DFT results

When tetrakis(dimethylamido)hafnium adsorbed on a full inhibitor layer of (diethylamino)trimethylsilane (bound by SiMe3(NEt2) + H* → SiC3H9* + C4H11N; 2.5 per nm²), less one molecule per cell, on amorphous HfO2 with 6.7 OH per nm² (1.19 nm² cell, gas at 10 Pa) is calculated with transition-state theory on ωB97M-V//r2SCAN+rVV10 (remark: not checked against measurements; one patch of a glass that a learned potential made; with estimated vibrations), the base-10 logarithm of the equilibrium fractional coverage of the intact adsorbate at 250 °C, without reactions is -5.0.
When CH3C(CH3)C(CH3)CH3(ads) on Ru(10-15) is calculated with detailed balance with unit sticking on r2SCAN+rVV10//rev-vdW-DF2 (remark: the same calculation in rev-vdW-DF2 missed its lab check on binding energies), the log10(k_d/s⁻¹) for desorption at 200 °C is -6.3, the log10(k_d/s⁻¹) for desorption at 300 °C is -2.0 and the log10(k_d/s⁻¹) for desorption at 400 °C is 1.0.
When the reaction O-H* + SiH3(NiPr2) → O-SiH3* + HNiPr2 (first ligand exchange) on amorphous InGaZnO4 with 6.9 OH per nm² (1.16 nm² cell) is calculated with r2SCAN+rVV10 (remark: one patch of a glass that a learned potential made), the Bader net atomic charge on the reacting O atom, transition state is -1.30 e, the Bader net atomic charge on the reacting H atom, transition state is 0.52 e, the Bader net atomic charge on the reacting Si atom, transition state is 2.87 e and the Bader net atomic charge on the reacting N atom, transition state is -1.37 e.
When gaseous Mo(CO)5(CNMe) (name: pentacarbonyl(methyl isocyanide)molybdenum) is calculated with binary-encounter-Bethe (BEB) theory on Hartree-Fock orbitals with an ωB97M-V threshold (remark: not checked against measurements; its ionization threshold is unsure; Hartree-Fock's electronic state may differ from DFT's), the peak electron-impact total ionization cross section (TICS) is 24.4 Å² and the incident electron energy at maximum ionization cross section is 86 eV.
When the reaction [C4H9O3P]H* + Ru(EtCp)(dmpd) → [C4H9O3P]Ru(EtCp)* + Hdmpd (Ru(EtCp)(dmpd) = (2,4-dimethylpentadienyl)(ethylcyclopentadienyl)ruthenium) at a full inhibitor layer of butylphosphonic acid (bound by BuPO3H2 + OH* → PC4H10O3* + H2O; 0.7 per nm²) on amorphous SiO2 with a methylated surface, used as a model of SiOCH, having 2.8 Si-CH3 and 1.4 OH per square nanometer (1.45 nm² cell) is calculated with HSE06-D3(BJ)//r2SCAN+rVV10 (remark: not checked against measurements; one patch of a glass that a learned potential made; the slab may have a lower form), the adsorbed-product state energy with respect to the isolated reactants is -0.22 eV and the ΔE_rxn (separated reactants → separated products) is 0.60 eV.
When the (Au_Si–H_i) defect complex in diamond cubic Si (charge 0, Cs symmetry) is calculated with PBEsol at r2SCAN's lattice (remark: the ground state's spin is unsure), the H-Si bond distance at the defect in the 64-site cell with one k-point is 1.742 angstrom.
When the gas-phase reaction AlH2(NCO) → AlH + HNCO is calculated with ωB97M(2)//PBE0-D3(BJ) (remark: not checked against measurements), the enthalpy change of the reaction at 298 K is 257.8 kJ/mol.
We ran PBEsol on HSE06 geometries on Va_Si in 4H-SiC (4H polytype, charge -1, spin 3/2, on the hexagonal site of Si, about C3v symmetry, nucleus: Si with 4 C at 1.88 to 1.89 Å, 4.74 Å from the atom with the most spin, mean of 3 alike) (remark: the isotropic part lacks core polarization) and found that its ²⁹Si Fermi contact term is 0.54 MHz and its ²⁹Si dipolar hyperfine coupling T (A∥ = a_iso + 2T) is -0.06 MHz.